DFT results

PBEsol run on ZrGeO4 in I-4m2 finished: electron effective mass = 0.60 m₀
AM05 run on hexagonal zinc telluride in P6_3mc, -1% uniaxial strain along [11-20] finished: electron effective mass = 0.09 m₀ [experimental value: unstrained ZnTe (F-43m): electron mass 0.12 m_e (weighted average over directions)]
HSE06 run on Ca2AlNbO6 (calcium aluminum niobium oxide) in C2/m finished: electron effective mass = 1.11 m₀
PBEsol+D3(BJ) run on chalcopyrite silver aluminium sulfide in I-42d, +1.5% shear strain between [110] and [001] finished: electron effective mass = 0.21 m₀
HSE06+D3(BJ) run on CCl3F in Pnma (remark: doubtful) finished: electron effective mass = 3.56 m₀
HSE06+D3 run on C14H14Cl2ZnN2O in P-1, on the lattice of C14H14Cl2HgN2O (remark: doubtful) finished: electron effective mass = 6.57 m₀
HSE06 run on hexagonal lithium peroxide in P6_3/mmc, -3% biaxial strain in the (10-10) plane finished: electron effective mass = 0.90 m₀
mBJ run on indium fluoride in R-3c, on the lattice of IrF3 finished: electron effective mass = 0.62 m₀
PBEsol run on SnNb2O6 in C2/c, -1.2% uniaxial strain along [100] (remark: doubtful) finished: electron effective mass = 1.56 m₀
HSE06 run on InSiTe3, 2D slab, -3% biaxial strain in its plane finished: electron effective mass = 0.35 m₀
HSE06 run on Na2InBiI6 (sodium indium bismuth iodide) in R3, -1% biaxial strain in the (0001) plane (remark: doubtful) finished: electron effective mass = 0.58 m₀
PBEsol run on TlAu2PO4 in I-42m finished: electron effective mass = 0.48 m₀
vdW-DF-C09 run on MgCdSSe in R3m, on the lattice of MgZnSSe finished: electron effective mass = 0.17 m₀
r2SCAN run on sodium tantalate in Cmcm (remark: doubtful) finished: electron effective mass = 0.48 m₀
PBEsol run on AlB4N5 in I-4m2 finished: electron effective mass = 0.50 m₀
r2SCAN run on RbLiH2Br2Cl2 in C2 finished: electron effective mass = 0.44 m₀